First-principles data

HfNb2N (P4/nmm) / DFT-HSE06 / volume 15 Å³/atom
Ni3Ga2Zn (P-3m1) / SevenNet-0 (machine-learned potential) / volume 12 Å³/atom
monoclinic Al2InAs2P (No. 8) / GFN1-xTB (tight binding) / volume 23 Å³/atom
cubic CuAg (No. 221) / HISS / volume 15 Å³/atom
orthorhombic Pb2CdS3 (No. 71) / PET-OMat-S (machine-learned potential) / volume 25 Å³/atom
rhombohedral ordered CaMg0.5Zn1.5 (No. 166) / vdW-DF3-opt1 / volume 21 Å³/atom
cubic ordered Mg0.25Cd0.75O (No. 215) / MACE-MPA-0 (machine-learned potential) / volume 16 Å³/atom
monoclinic InNaRb2I4 (No. 10) / PET-MAD-S 1.6 (machine-learned potential) / volume 43 Å³/atom